Computed values

formula; symmetry; system; method; remark; highest zone-center phonon [cm⁻¹]
ZrAu₅Ag₂; I4/mmm, tetragonal; -; EAM (force field); without LO-TO splitting; 166
TaIr₃Al₂; P4/mmm, tetragonal; -; PET-OMAD-S (machine-learned potential); without LO-TO splitting; 394
CsHF₂; P6₃/mmc, hexagonal; -; GGA-PBEsol; without LO-TO splitting; 1964
Ga₂AlP₂As; Pmm2, orthorhombic; -; PET-MAD-S 1.6 (machine-learned potential); without LO-TO splitting; 454
NaHf2Cl6; P-31m; -; SevenNet-0 (machine-learned potential); without LO-TO splitting; 265
TiCu₂Al; P6₃/mmc, hexagonal; -; EAM (force field); without LO-TO splitting; 287
Nb₄AlGeC₂; P6̄m2, hexagonal; -; HSEsol; without LO-TO splitting; 657
RbBaTeF; P4/nmm, tetragonal; -; PET-MAD-S 1.6+D3(BJ) (machine-learned potential); without LO-TO splitting; 244
Ga₂Al₂P₃Sb; Cm, monoclinic; -; GFN1-xTB (tight binding); without LO-TO splitting; 402
Ti₅Co₃; P4/mmm, tetragonal; -; PET-OMat-S (machine-learned potential); without LO-TO splitting; 318
CuGaCl₄; P1̄, triclinic; -; SevenNet-0+D3(BJ) (machine-learned potential); without LO-TO splitting; 348
SrMgO₂; Cmcm, orthorhombic; -; GGA-PBEsol; without LO-TO splitting; 663
Co₃AgAl₄; Im3̄m, cubic; -; MACE-MPA-0 (machine-learned potential); without LO-TO splitting; 391
Ni₂Ga₂Se₅; P3̄m1, trigonal; -; r2SCAN+rVV10; without LO-TO splitting; 308
Ga4Al3As7; P1; -; GGA-PBEsol; without LO-TO splitting; 355
Ti₂SiBiTe₂; P4̄m2, tetragonal; -; DFT-LDA; without LO-TO splitting; 279
C₂₀H₂₀AsF₆O₄S₁₂; P1̄, triclinic; at a pressure of 1 GPa; r2SCAN+D3(BJ); without LO-TO splitting; 3172
ordered Cd₀.₈Mg₀.₂Se; I4̄, tetragonal; -; MACE-MPA-0 (machine-learned potential); without LO-TO splitting; 248
Ge2TiSnO6; Fm-3m; -; SevenNet-0 (machine-learned potential); without LO-TO splitting; 905
KRbLa₂O₄; P6̄m2, hexagonal; -; GGA-PBEsol; without LO-TO splitting; 431
La₂GaTe; P4/mmm, tetragonal; -; PET-MAD-S 1.6 (machine-learned potential); without LO-TO splitting; 150
Mn₃Fe₄; I4/mmm, tetragonal; -; MEAM (force field); without LO-TO splitting; 260
PoPBr; P3m1; -; PET-MAD-S 1.6+D3(BJ) (machine-learned potential); without LO-TO splitting; 304
Zr₂Nb₂B₃; C2/m, monoclinic; -; PET-OMat-S (machine-learned potential); without LO-TO splitting; 596